Q: What does r2SCAN+rVV10 give for Ba<sub>2</sub>Se (space group P-3m1, no. 164)?
A: The interband ε2 (3 eV) is 2.3 and the interband ε2 (5 eV) is 4.6.

Task: estimate the DFT-r2SCAN result for YIr<sub>2</sub>In<sub>7</sub> (space group I4/mmm, no. 139).
Answer: energy of formation -0.41 eV/atom

Q: What does DFT-r2SCAN give for Zr3RuZn2 (space group P-3m1)?
A: The nearest neighbours (Zr–Zn) is 2.84 Å and the nearest neighbours (Zr–Ru) is 2.86 Å.

Q: What does r2SCAN+rVV10 give for C6H4BrNO (space group P21/c)?
A: The elastic constant (C46) is 0.2 GPa.

Q: What does DFT-r2SCAN give for the 189Os Mössbauer parameters of cubic Laves phase PrOs<sub>2</sub>?
A: The isomer shift against a source of ¹⁸⁹Ir (Os) is -1.36 mm/s.

Task: estimate the DFT-r2SCAN result for Sc2CoPdGa4 (space group Amm2).
Answer: quadrupole coupling size (Pd) 79.1 MHz and highest NQR line (Pd) 23.7 MHz

Q: What does DFT-r2SCAN give for Zr<sub>5</sub>Ru<sub>4</sub>Ir (space group P4/mmm, no. 123)?
A: The bulk modulus is 195 GPa.

Q: What does r2SCAN+rVV10 give for KScIn<sub>2</sub>Cl<sub>6</sub> (space group R-3, no. 148)?
A: The distance to the next valence band is 0.03 eV.